{"formula": "Sn2BiNbO6", "sg": "R3", "case": "+3% uniaxial strain along [11-20]", "xc": "DFT (LDA)", "calculated Eg^dir [eV]": 2.389}
{"formula": "Sc5Ga3N8", "sg": "C222", "xc": "DFT-HSE06", "calculated Eg^dir [eV]": 2.227, "median photon energy hν for optical transitions [eV]": 6.769}
{"formula": "BAl2N2As", "sg": "P3m1", "xc": "DFT-r2SCAN", "calculated Eg^dir [eV]": 0.906}
{"formula": "FrKNaSb", "sg": "P-3m1", "xc": "N12-SX", "calculated Eg^dir [eV]": 0.658}
{"formula": "monoclinic Y2O3", "case": "+1.5% biaxial strain in the (010) plane", "xc": "MS-B86bl", "calculated Eg^dir [eV]": 4.582, "expt.": "unstrained Y2O3 (Ia-3): band gap 5.7 eV"}
{"formula": "Pt5PdS12", "sg": "C2/m", "case": "+0.8% uniaxial strain along [100]", "xc": "HSE06+D3(BJ)", "calculated Eg^dir [eV]": 1.335, "mh* (harmonic average over directions) [m_0]": 1.222}
{"formula": "PbCd3SSe3", "sg": "P3m1", "xc": "MS0", "calculated Eg^dir [eV]": 1.556}
{"formula": "BaSrSnS4", "sg": "P21/m", "xc": "DFT-HSE06", "calculated Eg^dir [eV]": 3.407}